DFT results

## monoclinic Ga2O3, carriers: electrons
a thermal average over PBEsol's bands (fitted to HSE06's) results
conduction-band conductivity mass m*σ based on HSE06 band energies: 0.280 m₀

## vanadium molybdenum oxide (V2Mo3O14) in C2
DFT-r2SCAN results
electronic part of the relative permittivity at the r²SCAN level: 4.38